Simulation summary

Calculations on Gd-doped wurtzite AlN with Gd on 33.3% of cation sites ((0001) layer biaxially strained by -1%, one Al32Gd16N48 quasirandom cell, no configurational averaging) with r2SCAN (remark: the same calculation in r2SCAN+rVV10 missed its lab check) yield an optical permittivity perpendicular to c of 5.41 and an optical permittivity along c of 5.45. With optB88-vdW//rev-vdW-DF2, we obtain for the PF adsorbate on the Al/Ir-terminated IrAl(110) facet (remark: the same calculation in rev-vdW-DF2 missed its lab check; an adsorbate has partly split) a formation energy (against HF(g), PH3(g) and H2(g)) of -2.07 eV. Calculations on Si–N bond rupture upon H3PO4 attack on the silicon nitride model compound Si(NH2)3-NH2 in aqueous media (1 M etchant, 3 more waters treated explicitly, associative channel) with PBE0-D3(BJ)/SMD//B3LYP-D4 (remark: this method missed its lab check; the change with temperature is unreliable; ωB97M-V's Si-N barriers are far below those from measured etch rates) yield a log10 of the Eyring rate per bond in s⁻¹ (80 °C, 1 mol/L of etchant) of 6.3 and a log10 of the Eyring rate per bond in s⁻¹ (160 °C, 1 mol/L of etchant) of 7.5. With ωB97M-V//r²SCAN+rVV10, we obtain for the reaction Ga(CH3)2* + F* + CH4(g) → Ga(CH3)3* + HF(g) at a top Ga atom (originally bonded to 5 F) on 5-coordinated surface site of GaF3 (01-12) (in-plane supercell area: 2.01 nm2) (remark: not checked against measurements; a state may be metastable) a reaction energy of the ligand's uptake of 1.99 eV. Calculations on a single Ni adatom on Ni(111) with transition-state theory on r²SCAN+rVV10 with RPBE's prefactor (remark: this method missed its lab check on barriers) yield a rate per path of hopping in the easiest direction (25 °C) of 5.5e+10 s⁻¹. Calculations on a free-standing wire, 0.43 nm across and running along [100], of orthorhombic Ru2Si [Pnma, no. 62] (periodic Ru4Si2 cell of 6 atoms, current parallel to the wire, at 300 K) with RPBE on rescaled r²SCAN geometries (remark: not checked against measurements) yield a ballistic conductance (Fermi level shifted by -0.2 eV) of 2.90 G₀, a ballistic conductance (Fermi level shifted by -0.1 eV) of 1.86 G₀, a ballistic conductance (Fermi level shifted by +0.1 eV) of 1.46 G₀ and a ballistic conductance (Fermi level shifted by +0.2 eV) of 1.67 G₀. Calculations on the reaction O-[C3H9Si]* + Hf(NMe2)4 → O-Hf(NMe2)3* + [C3H9Si]NMe2 (Hf(NMe2)4 = tetrakis(dimethylamido)hafnium) at a full inhibitor layer of (dimethylamino)trimethylsilane (bound by SiMe3(NMe2) + H* → SiC3H9* + C2H7N; 2.7 per nm²), less one molecule per cell, on amorphous MoO3 with 4.1 × 10¹⁴ OH/cm² (model of Mo native oxide) (1.46 nm² periodic slab model) with HSE06-D3(BJ)//r²SCAN+rVV10 (remark: not checked against measurements; from a constrained structure, not a true saddle; its electronic state is in doubt; may be too low, as electrons probably enter the slab's coarsely sampled conduction band; one patch of a glass that a learned potential made) yield a transition-state energy (relative to the separated reactants) of 1.63 eV and an activation barrier (from the adsorbed state) of 2.88 eV. Calculations on Pt in place of one Ru atom 4.6 Å below the Ru(10-10) surface with r²SCAN+rVV10 on rescaled rev-vdW-DF2 geometries (remark: the same calculation in rev-vdW-DF2 missed its lab check on pure metals) yield a substitution energy (Pt taken from solid Pt, Ru returned to solid Ru) of -0.08 eV.